First-principles data

| compound | symmetry | system | functional | remark | highest zone-center phonon frequency [cm-1] |
|---|---|---|---|---|---|
| C28H22O2S4 | P2_1/c, no. 14 | 1 GPa | rVV10 | without LO-TO splitting | 3169 |
| Cu2HfP2 | P-3m1 | -0.5% biaxial strain in the (0001) plane | r2SCAN | without LO-TO splitting | 361 |